First-principles data

When gaseous c-C5HF7 (name: 1,3,3,4,4,5,5-heptafluorocyclopentene) is calculated with G0W0@ωB97X-D3(BJ)//ωB97X-D3(BJ), the binding energy of the occupied level numbered 1 from the HOMO, degenerate sets counted once is 11.9 eV, the binding energy of the occupied level numbered 2 from the HOMO, degenerate sets counted once is 12.8 eV, the binding energy of the occupied level numbered 3 from the HOMO, degenerate sets counted once is 14.0 eV, the binding energy of the occupied level numbered 4 from the HOMO, degenerate sets counted once is 15.2 eV, the binding energy of the occupied level numbered 5 from the HOMO, degenerate sets counted once is 15.6 eV and the binding energy of the occupied level numbered 6 from the HOMO, degenerate sets counted once is 16.0 eV.
When S on N's site next to a vacancy of Ga in wurtzite GaN (space group P63mc) (net spin 1 μB at charge -1 and 0 μB at charge -2) is calculated with r²SCAN (remark: this method missed its lab check), the trap level E_t − E_v (2-/-) is 1.39 eV and the trap depth E_c − E_t (2-/-) is 0.98 eV.
When the reaction Ni(iPr-dad)2(g) + 25/2 O2(g) → Ni(s) + 12 CO2(g) + 4 HCN(g) + 13 H2(g) + H2O(g) (iPr-dad: 1,4-diisopropyl-1,4-diazabutadiene) is calculated with r2SCAN+rVV10//rev-vdW-DF2 (remark: this method missed its lab check, putting depositions too far uphill), the reaction energy (electronic) is -37.74 eV, the Gibbs free energy of reaction at 200 °C and 1 bar partial pressure of each gas is -50.68 eV, the Gibbs free energy of reaction at 300 °C and 1 bar partial pressure of each gas is -52.84 eV and the Gibbs free energy of reaction at 400 °C and 1 bar partial pressure of each gas is -55.04 eV.
We ran RPBE//rev-vdW-DF2 on Si3H8* → SiH3SiH2SiH2* + H* on F-precovered, Si-terminated tetragonal WSi2(112) (14.5 F/nm²) (in-plane cell area 1.24 nm²) (remark: the layer has a lower arrangement that the search missed; the surface itself rearranges; counts from the reactant's rearranged layer; the top may be too high, as its layer is in a higher form than the reactant's; may include a further rebuilding of the surface) and found that its E_TS − E(gas-phase reactant) is 2.62 eV.
When oxygen interstitial close to the SiO2/Si3N4 interface (d = 1.5 Å from interface 2 into a-Si3N4, bonding: 3 Si (q = +2), 2 Si (q = -2)) is calculated with TASK (remark: one site in one model; the defect moves or rebonds away from this site; its depth differs with its charge; the same calculation in HSE06 missed its lab check), the 0/-2 trap level above the valence band edge of amorphous Si3N4 is 1.21 eV.
When γ-InSe in space group R3m with As on 6.25% of its Se sites, N(As) = 1.1×10²¹ cm⁻³ (bulk layered crystal, periodic array of neutral dopants, site beside 3 In (in its layer's lower half, along z), at the undoped r2SCAN+rVV10 lattice, a competing form, moved to the site beside 3 In (in its layer's upper half, along z), site symmetry 3m) is calculated with r2SCAN+rVV10 (remark: not checked against measurements), the energy above the most stable configuration (3m site symmetry) is 0.00 eV, the ⟨d_NN⟩ around As is 2.583 Å and the displacement Δr of As relative to the host lattice site is 0.09 Å.
We ran r2SCAN+rVV10 on a shorted capacitor of polar (Pca21) Hf0.5Zr0.5O2 (001) on Ti-ended TiN(111) and under Ir(111) (8 cation planes thick, ordered alloy, rock-salt TiN and fcc Ir strained to fit the film, abrupt single-domain model, polarization counted from cubic fluorite, polarized toward the top interface, planes counted from the interface that the polarization points away from) (remark: not checked against measurements; the top electrode is strained by up to 6.9%) and found that its avg. cation Bader charge, cation plane no. 1 is 2.27 e, its avg. cation Bader charge, cation plane no. 2 is 2.66 e, its avg. cation Bader charge, cation plane no. 3 is 2.66 e, its avg. cation Bader charge, cation plane no. 4 is 2.67 e, its avg. cation Bader charge, cation plane no. 5 is 2.67 e and its avg. cation Bader charge, cation plane no. 6 is 2.67 e.
When Si3Ge (P-4m2) with N on 1.56% of the Ge sites (1.9×10²⁰ cm⁻³) (ordered alloy, periodic array of neutral dopants, at the undoped r2SCAN lattice, site symmetry m, no spin-orbit coupling) is calculated with r²SCAN (remark: not checked against measurements; another form is close in energy, and other methods may prefer it; one dopant per cell can't show mixed charge states), the no. of free carriers per dopant (host conduction or valence band) is 0.00.